formula	space group	theory	result
KPb2F5	Cmcm	r²SCAN	field gradient Vzz (K) -1.09 ×10²¹ V/m²; field gradient's asymmetry (K) 0.91; quadrupole coupling size (K) 1.59 MHz; highest NQR line (K) 0.897 MHz; field gradient Vzz (Pb) -11.0 ×10²¹ V/m²; field gradient's asymmetry (Pb) 0.49
CuZn2TeO6	P21/c	r²SCAN shifted to the HSE06 gap	onset of direct absorption at 1 per μm 3.48 eV; computed onset above band gap 0.15 eV; onset of direct absorption at 10 per μm 3.61 eV; direct absorption at 589 nm 0.00 per μm; efficiency of an ideal solar cell 0.5 μm thick by direct absorption 1.3 %
PtIrO4	#10	r²SCAN	elastic constant (C44) 105 GPa; elastic constant (C55) 224 GPa; elastic constant (C66) 79.5 GPa; elastic constant (C15) -2.4 GPa; elastic constant (C25) -0.6 GPa; elastic constant (C35) -6.1 GPa
NiSnF4	C2	r²SCAN+U+rVV10	sizes of spin moments (with spin-orbit coupling, Ni) 1.73 μB
Zr4AlSn	#97	r²SCAN	quadrupole coupling size (Al) 9.42 MHz; highest NQR line (Al) 2.83 MHz; field gradient Vzz (Sn) 10.3 ×10²¹ V/m²; field gradient's asymmetry (Sn) 0.00
Ag2Au3Zn6	Cmmm	r²SCAN	interband ε2 (3 eV) 9.3; interband ε2 (5 eV) 3.5
C20H32CoN6O12	#2	r²SCAN+rVV10	volume 8.9 Å³ per atom
CsTlSnO3	C2/c	HSE06	computed least direct gap 3.37 eV; computed band gap with spin-orbit coupling 3.07 eV; computed least direct gap with spin-orbit coupling 3.14 eV
BaYCo4O7	#36	HSE06	computed least direct gap 2.17 eV
TiNbGa6	P4/mmm	r²SCAN	interband ε2 (0.5 eV) 36; interband ε2 (0.75 eV) 20; interband ε2 (1 eV) 16; interband ε2 (1.25 eV) 16; interband ε2 (1.5 eV) 24; interband ε2 (2 eV) 20
SnSb2O6	#162	r²SCAN shifted to the HSE06 gap	refractive index at long wavelengths 2.10; electronic permittivity 4.42; refractive index at 589 nm 2.21; birefringence at long wavelengths 0.017; birefringence at 589 nm 0.066; onset of direct absorption at 1 per μm 2.72 eV
melilite-type Na2ZnV2O7	-	r²SCAN shifted to the HSE06 gap	refractive index at long wavelengths 1.83; electronic permittivity 3.36; refractive index at 589 nm 1.88; birefringence at long wavelengths 0.037; birefringence at 589 nm 0.034; Abbe number 27
BaFe(BO3)2	#2	r²SCAN+U	elastic constant (C45) 0.8 GPa; elastic constant (C46) -19.0 GPa; elastic constant (C56) -17.3 GPa
Eu3Al2Ge4	#12	r²SCAN	mean Bader basin volume (Eu) 20.9 Å³; mean Bader basin volume (Al) 10.3 Å³; mean Bader basin volume (Ge) 30.7 Å³
Sr6Mn2RuO12	#12	r²SCAN+U	site moments (Mn) 3.04 μB; site moments (Ru) -1.46 μB
calcite LuBO3	-	r²SCAN	gap slope with pressure 40.6 meV/GPa; computed gap slope with log volume -6.26 eV; hydrostatic bulk modulus 154 GPa
C11H16Ag4I4N4	P2/c	r²SCAN+rVV10	hole density of states mass 4.6 m_e; effective density of valence states at 300 K 2.5e+20 per cm³; distance to the next valence band 0.00 eV
MgIn2Br3Cl	#71	r²SCAN+rVV10	energy of formation -1.20 eV per atom
K2YPuS4	#10	r²SCAN+rVV10	nearest neighbours (Y–S) 2.76 Å; nearest neighbours (Pu–S) 2.81 Å; nearest neighbours (K–S) 3.16 Å
Ba3Zn2Ga4	#12	r²SCAN	computed band gap 0.00 eV
HfFeSb	#189	r²SCAN	resistivity times mean free path along worst axis 65.4 ×10⁻¹⁶ Ω m²
Ir2In3	#71	r²SCAN	mean Bader charge (Ir) -1.08 e; mean Bader charge (In) 0.72 e
NbPt2Be	P4/mmm	r²SCAN	mean Bader basin volume (Nb) 13.1 Å³; mean Bader basin volume (Pt) 19.9 Å³; mean Bader basin volume (Be) 1.9 Å³
Mg3Rh2Ag2	#65	r²SCAN	interband ε2 (3 eV) 8.8; interband ε2 (5 eV) 3.8
CaMg2Ge2	#139	r²SCAN	shear modulus 29.7 GPa; Young's modulus 75.1 GPa; Poisson ratio 0.27; density 3.51 g/cm³; hydrostatic bulk modulus 53.2 GPa; universal anisotropy index 0.54
Ca4YZn5	#123	r²SCAN	field gradient Vzz (Y) 2.66 ×10²¹ V/m²; field gradient's asymmetry (Y) 0.00
Ga2I3	P21/c	r²SCAN+rVV10	bulk modulus 12 GPa
C9H12N2O6	#1	r²SCAN+rVV10	distance to the next valence band 0.16 eV
La2MgGa3	#69	r²SCAN	energy of formation -0.59 eV per atom
RbCuMoCl6	C2	r²SCAN+U+rVV10	electron mass (along b) 12 m_e; electron mass (at 8° from [101]) 19 m_e
C18H15ClN4O2	#2	r²SCAN+rVV10 shifted to the HSE06 gap	refractive index at long wavelengths 2.08; electronic permittivity 4.32; refractive index at 589 nm 2.67; birefringence at long wavelengths 0.974; birefringence at 589 nm 2.120; onset of direct absorption at 1 per μm 2.20 eV
Na4ThNp3S8	R-3m	r²SCAN	volume 24.0 Å³ per atom